{"compound": "a-SiO2 with a surface OH coverage of 4.1 per nm²", "system": "reaction phenol → OPh* + H* (by O-H scission, opening one of the surface's Si-O bonds), in-plane cell area 1.45 nm², pressure of the gas 10 Pa", "method": "transition-state theory on ωB97M-V//r2SCAN+rVV10", "remark": "r2SCAN+rVV10 missed its lab check on sticking probabilities; a lower path may exist; one patch of a glass that a learned potential made; the adsorbed and transition states count from slightly different forms of the surface; the product can fall back, so it assumes a further step that takes 1 s; the slab has a lower form; with estimated vibrations", "log10(r_net / s⁻¹) per site at 150 °C, competing reactions neglected": -6.8, "log10(r_net / s⁻¹) per site at 250 °C, competing reactions neglected": -5.7, "log10(r_net / s⁻¹) per site at 350 °C, competing reactions neglected": -6.3, "log10(r_net / s⁻¹) per site at 450 °C, competing reactions neglected": -7.3}
{"compound": "a-Si3N4 slab terminated by NH2 (4.3 nm⁻²) and NH (4.3 nm⁻²)", "system": "reaction N-H* + MoO2Cl2 → N-MoO2Cl* + HCl at a full inhibitor layer of pivalic acid (bound by tBuCOOH + NH2* → C5H9O2* + NH3; 3.4 per nm²), in-plane cell area 1.16 nm², pressure of the gas 10 Pa", "method": "transition-state theory on rev-vdW-DF2//r2SCAN+rVV10", "remark": "not checked against measurements; from a constrained structure, not a true saddle; its edge-sharing tetrahedra may be unusually reactive; one patch of a glass that a learned potential made; the final products' energy is unknown; the slab has a lower form; with estimated vibrations", "log10(r_net / s⁻¹) per site at 250 °C, competing reactions neglected": -32.3, "log10(r_net / s⁻¹) per site at 400 °C, competing reactions neglected": -25.2, "log10(r_net / s⁻¹) per site at 550 °C, competing reactions neglected": -20.6}